First-principles data

Formula & Symmetry & Case & Method & Remark & Result \\
\hline
3C-silicon carbide & - & Li atom occupying a C lattice site (Li$_{\mathrm{C}}$), charge +1, 2 unpaired electrons, Li relaxed off the site, like an interstitial beside a vacancy, no free-carrier scattering, 1e20 defects/cm³ & HSE06 (partly with r2SCAN force constants) + T-matrix and Boltzmann transport & the same calculation in r2SCAN missed its lab check on dopants that give free carriers; leaves out scattering by the defect's spin or reorientation; may not be converged in the phonon mesh; from a small supercell, whose images affect the defect strongly; rough, as a distortion around the defect is nearly unstable & lattice thermal conductivity at 300 K with defect scattering from the mass difference only 533 W m-1 K-1 \\
monoclinic gallium(III) oxide & - & Au atom occupying a Ga lattice site (Au$_{\mathrm{Ga}}$), octahedral Ga site, neutral, 1e20 defects/cm³, averaged over directions & r2SCAN + T-matrix and Boltzmann transport & this method missed its lab check & lattice thermal conductivity (T = 300 K, boundary mean free path Λ$_b$ = 20 nm) 5.23 W m-1 K-1; lattice thermal conductivity (T = 300 K, boundary mean free path Λ$_b$ = 100 nm) 8.02 W m-1 K-1; lattice thermal conductivity (T = 300 K, boundary mean free path Λ$_b$ = 1000 nm) 11.9 W m-1 K-1 \\
ZnInGaO$_4$ (indium gallium zinc oxide) & R3m & Ce atom occupying an In lattice site (Ce$_{\mathrm{In}}$), ordered model, charge +1, no free-carrier scattering, 1e20 defects/cm³, averaged over directions & r2SCAN + T-matrix and Boltzmann transport & this method missed its lab check on dopants that give free carriers; the real, disordered material conducts heat much less well & lattice thermal conductivity at 300 K with defect scattering from the mass difference only 23.7 W m-1 K-1 \\
alpha-Al2O3 & R-3c & Bi on Al's site, charge +2, no free-carrier scattering, 1e20 defects/cm³, averaged over directions & HSE06 (partly with r2SCAN force constants) + T-matrix and Boltzmann transport & the same calculation in r2SCAN missed its lab check on dopants that give free carriers; the defect's scattering is probably a little low; may not be converged in the phonon mesh & LTC at 300 K with the defect modelled solely by changes in interatomic force constants 32.0 W m-1 K-1 \\
c-indium(III) oxide & - & La atom occupying an In lattice site (La$_{\mathrm{In}}$), C2-symmetric In site, charge +2, no free-carrier scattering, 1e20 defects/cm³ & HSE06 (partly with r2SCAN force constants) + T-matrix and Boltzmann transport & the same calculation in r2SCAN missed its lab check on dopants that give free carriers & lattice thermal conductivity at 300 K with defect scattering from the mass difference only 12.7 W m-1 K-1 \\
diamond-cubic Ge & Fd-3m & interstitial Cr, charge +1, 5 unpaired electrons, no free-carrier scattering, 1e20 defects/cm³ & r2SCAN + T-matrix and Boltzmann transport & this method missed its lab check on dopants that give free carriers; leaves out scattering by the defect's spin or reorientation & lattice thermal conductivity (T = 300 K, boundary mean free path Λ$_b$ = 20 nm) 6.65 W m-1 K-1; lattice thermal conductivity (T = 300 K, boundary mean free path Λ$_b$ = 100 nm) 12.5 W m-1 K-1; lattice thermal conductivity (T = 300 K, boundary mean free path Λ$_b$ = 1000 nm) 20.9 W m-1 K-1 \\
wurtzite aluminum nitride & P6$_3$mc & Pt atom occupying an Al lattice site (Pt$_{\mathrm{Al}}$), charge +1, 2 unpaired electrons, no free-carrier scattering, 1e20 defects/cm³, averaged over directions & PBEsol (partly with r2SCAN force constants) + T-matrix and Boltzmann transport & the same calculation in r2SCAN missed its lab check on dopants that give free carriers; the defect's scattering is probably a little low; leaves out scattering by the defect's spin or reorientation & lattice thermal conductivity (T = 300 K, boundary mean free path Λ$_b$ = 20 nm) 26.8 W m-1 K-1; lattice thermal conductivity (T = 300 K, boundary mean free path Λ$_b$ = 100 nm) 52.7 W m-1 K-1; lattice thermal conductivity (T = 300 K, boundary mean free path Λ$_b$ = 1000 nm) 75.6 W m-1 K-1 \\
rutile SnO2 & P42/mnm & interstitial Li, charge +1, no free-carrier scattering, 1e20 defects/cm³ & r2SCAN + T-matrix and Boltzmann transport & this method missed its lab check on dopants that give free carriers; the defect's scattering is probably a little low & lattice thermal conductivity perpendicular to the c axis at 300 K 34.1 W m-1 K-1; lattice thermal conductivity along the c axis at 300 K 51.9 W m-1 K-1 \\